When an O atom (neighbours Ga at 1.91 Å (which has 4 O), Zn at 1.99 Å (4 O), Zn at 1.99 Å (4 O), Zn at 2.07 Å (4 O); 2.94 Å from the defect) at an O vacancy (charge +1; the missing O was bonded to 1 In, 1 Ga and 1 Zn; nearest metals Ga at 1.7 Å, Zn at 1.9 Å, In at 2.3 Å, Ga at 2.8 Å and Ga at 3.3 Å) in amorphous InGaZnO4 of low density (5.53 g/cm³) is calculated with HSE06 on r²SCAN geometries (remark: not checked against measurements; a learned potential made the glass; this form is never the stable one in HSE06), the one-third of the trace of the ¹⁷O hyperfine tensor is -39.9 MHz, the principal ¹⁷O hyperfine coupling constant of smallest magnitude is -29.6 MHz, the ¹⁷O hyperfine principal value (intermediate in magnitude) is -29.7 MHz and the ¹⁷O hyperfine tensor eigenvalue of greatest magnitude is -60.4 MHz.